Calculated properties

Formula & Space group & Case & Functional & Remark & Result & experiment \\
\hline
In$_{2}$Ga$_{4}$P$_{3}$As$_{3}$ & P1 & Cd dopant on an In site (next to 2 As and 2 P), 1 in 4 & HSE & - & calculated widest gap near the Fermi level 0.688 eV; calculated gap between filled and empty levels 0.000 eV & - \\
Ta$_{8}$Nb (110) & I4/mmm & 20.9 Å film & GGA-PBEsol & - & work function 4.8 eV & - \\
CdI2-type VBr2 & P-3m1 & sheet, 4 layers & rVV10 & not the ground state & net magnetic moment 1.0 μB/atom & - \\
InAl$_{5}$P$_{4}$As$_{2}$ & Pm & neutral P vacancy (site 2 of 4), 24-atom cell & HSE & - & calculated widest gap near the Fermi level 0.746 eV; calculated gap between filled and empty levels 0.000 eV & - \\
BaIrNiZn & R3m & Mg substituting for Zn, 1 in 8 & HISS & - & density of states within about 0.4 eV of the Fermi level 0.374 states/eV per atom & - \\
LaAlTe$_{2}$ & Pm & Bi dopant on a Te site (next to 1 Al), 1 in 12 & HSE & - & substitution energy 2.0 eV & - \\
AgInSiSe$_{4}$ & I-4 & Hf dopant on an In site, 1 in 5 & AM05 & - & calculated widest gap near the Fermi level 1.460 eV; calculated gap between filled and empty levels 0.000 eV & - \\
PtAg (110) & P4/nmm & 7.9 Å film & mBEEF & doubtful & density of states within about 0.2 eV of the Fermi level 0.658 states/eV per atom & - \\
V$_{2}$O$_{5}$ (vanadia) & Fdd2 & - & OFR2 & - & calculated widest gap near the Fermi level 2.915 eV; calculated gap between filled and empty levels 2.915 eV & V2O5 (Pmmn): band gap 2.2 eV \\
MgPd$_{4}$Sn$_{2}$ & R-3m & Pt dopant on a Pd site (5-fold site), 1 in 16 & r²SCAN+rVV10 & - & substitution energy 0.0 eV & - \\
SnPtO$_{4}$ & I4$_{1}$md & Fe dopant on a Pt site, 25% Fe & HSE & doubtful: the moment doesn't fit the electron count, so bands are partly filled on this k-mesh & calculated widest gap near the Fermi level 1.962 eV; calculated gap between filled and empty levels 0.000 eV; net spin moment of the cell 5.5 μB; largest spin moment on one atom 4.185 μB & - \\
La3Rh2AgIn3 & P-62m & - & PET-MAD-S 1.6 (machine-learned potential) & - & volume 24 Å³/atom & - \\
SrCaAuZn & Amm2 & - & GGA-PBEsol & - & lowest optical phonon at the zone centre (negative if imaginary) 79.72 cm⁻¹ & - \\
Ca$_{8}$RhAg$_{2}$ & C2/m & - & HSE & - & density of states within about 0.4 eV of the Fermi level 0.649 states/eV per atom & - \\
Sc2Co3Si & P63/mmc & - & LDA & - & density of states within about 0.4 eV of the Fermi level 0.942 states/eV per atom & - \\
Ni$_{2}$CuTe$_{4}$S$_{2}$ & Cm & - & r²SCAN+rVV10 & - & calculated band gap 0.0 eV & - \\